First-principles data

When Ru (P63/mmc) is measured, the work function is 4.8 eV (polycrystal, preferred literature value).
Task: estimate the GGA-PBE result for the (111) facet of face-centered cubic ruthenium (slab thickness = 8.7 Å).
Answer: work function Φ 4.9 eV

Task: estimate the GGA-PBE result for the (100) facet of FeCoAs₂ in Pmn2₁, orthorhombic (slab thickness = 10.2 Å) (remark: doubtful).
Answer: work function Φ 4.5 eV

Task: estimate the PBE+D3(BJ) result for a nanosheet of AgF₂ (silver(II) fluoride) in P2₁/c, monoclinic (2 ML).
Answer: work function Φ 7.1 eV

Q: What does GGA-PBE give for the (010) facet of PtNiGe₂ in P2₁/m, monoclinic (slab thickness = 7.2 Å)?
A: The work function Φ is 4.6 eV.

Q: What does GGA-PBEsol give for the (100) facet of IrRh₂Sn in I4/mmm, tetragonal (slab thickness = 7.9 Å)?
A: The work function Φ is 4.9 eV.

Task: estimate the AM05 result for the (11-20) facet of ordered Ge₀.₅Si₀.₅C in R3m, rhombohedral (slab thickness = 6.3 Å).
Answer: work function Φ 4.6 eV

Task: estimate the GGA-PBEsol result for a sheet of HfZrTaS6 in Cm (2 layers).
Answer: work function Φ 5.3 eV

Task: estimate the rev-vdW-DF2 result for the (001) surface of γ-TiCu in P4/nmm (17.5 Å film).
Answer: work function Φ 3.8 eV

Task: estimate the PBE+D3(BJ) result for the (010) facet of Cu₂Al₃ in C2/m, monoclinic (slab thickness = 8.7 Å).
Answer: work function Φ 4.2 eV

Task: estimate the GGA-PBEsol result for the (10-10) facet of Ti₃CN₂ in P-3m1, trigonal (slab thickness = 10.5 Å).
Answer: work function Φ 3.9 eV

Q: What does r²SCAN give for the (010) facet of BGaAlP₃ in Imm2, orthorhombic (slab thickness = 5.4 Å)?
A: The work function Φ is 5.5 eV.

As measured, the (111) surface of W (Im-3m) has a work function of 4.37 eV (bcc, single crystal, (111) face).
Task: estimate the GGA-PBE result for the (111) surface of W in Im-3m (3.6 Å film).
Answer: work function Φ 4.2 eV